Simulation summary

Pb2InGa3O8 (space group R-3m) was studied in DFT (PBEsol), where its effective mass of electrons equals 0.88 m0. Ag2GeSiS4 (space group Pmn21) was studied in TASK, where its effective mass of electrons equals 0.69 m0. Within DFT (PBEsol), Mg2GeO4 (space group P-3m1) is found to have an effective mass of electrons of 0.37 m0. A 2D form of CrTe2I (space group C2/m) (2 ML) was studied in HISS, where its effective mass of electrons equals 0.40 m0. Within mBEEF, BaAg2F12 (space group P-4m2) (remark: doubtful) is found to have an effective mass of electrons of 1.74 m0. Sn3As2S6 (space group P-3) was studied in DFT (PBEsol) (remark: doubtful), where its effective mass of electrons equals 0.35 m0. In4AlGaTe2Se4 (space group Cm) was studied in r²SCAN+D3(BJ), where its effective mass of electrons equals 0.15 m0. Within DFT (r2SCAN), Fr3K2AgSb2 (space group R-3m) is found to have an effective mass of electrons of 0.16 m0. Within DFT (r2SCAN), BeZn2TeSe2 (space group Cm) is found to have an effective mass of electrons of 0.16 m0. Within vdW-DF, SiGeS4 (space group I41/a) is found to have an effective mass of electrons of 0.36 m0. Li6TaNbO8 (space group P-1) was studied in DFT (r2SCAN), where its effective mass of electrons equals 1.08 m0. Within DFT (PBEsol), Ca2AsH (space group P4/nmm) is found to have an effective mass of electrons of 0.57 m0. Within PBEsol+D3(BJ), a 2D form of BaBi2F12 (space group P-1) (1-layer-thick film) is found to have an effective mass of electrons of 1.29 m0. AgBiF4 (space group I41md) was studied in BLYP, where its effective mass of electrons equals 2.18 m0. Within TASK, a 2D form of YGaI4 (space group C2/m) (3 ML) (remark: doubtful: the result may have an error that comes from the set-up or the analysis) is found to have an effective mass of electrons of 0.79 m0. A 2D form of SnO (space group Pca21) (2 ML) was studied in hybrid DFT (HSE06), where its effective mass of electrons equals 0.52 m0. BaHfAs2O8 (space group C2/m) was studied in DFT (PBEsol) (remark: doubtful), where its effective mass of electrons equals 0.50 m0. NaGeF2Br (space group P21/m) was studied in rev-vdW-DF2, where its effective mass of electrons equals 0.77 m0. Within HISS, PdSi3P2 (space group P1) is found to have an effective mass of electrons of 0.20 m0. Within DFT-LDA, Li4Si2SeS5 (space group Cm) is found to have an effective mass of electrons of 0.53 m0. Al2S3 (space group Cm) was studied in HLE16, where its effective mass of electrons equals 0.52 m0. Within hybrid DFT (HSE06), a 2D form of Ge4SSe3 (space group Cmc21) (1-layer-thick film) is found to have an effective mass of electrons of 0.18 m0. Within TASK, Ba4Si3GeN8 (space group P-4) is found to have an effective mass of electrons of 1.00 m0. Within HSEsol, SnGeBi4Te8 (space group P2/m) is found to have an effective mass of electrons of 0.13 m0. Within HSE06+D3(BJ), Sb2TeSe4 (space group C2/m) is found to have an effective mass of electrons of 0.21 m0. Within hybrid DFT (HSE06), KNaLiRhH6 (space group F-43m) is found to have an effective mass of electrons of 0.62 m0. CdZn2Te3 (space group Imm2) was studied in r²SCAN+D4, where its effective mass of electrons equals 0.11 m0. Within MGGAC, Ir4BiAs3S4 (space group R3) is found to have an effective mass of electrons of 0.66 m0. Within r²SCAN+D3(BJ), a 2D form of Hf3Zr2S5Se5 (space group Cm) (2 ML) (remark: doubtful) is found to have an effective mass of electrons of 0.43 m0. Within hybrid DFT (HSE06), Ba2UMnS6 (space group Fm-3m) is found to have an effective mass of electrons of 1.17 m0. B2Al8P2Sb7As (space group Pm) was studied in MVS, where its effective mass of electrons equals 0.12 m0. Within r²SCAN+D3(BJ), a 2D form of PtOF2 (space group Pca21) (2 ML) is found to have an effective mass of electrons of 1.85 m0.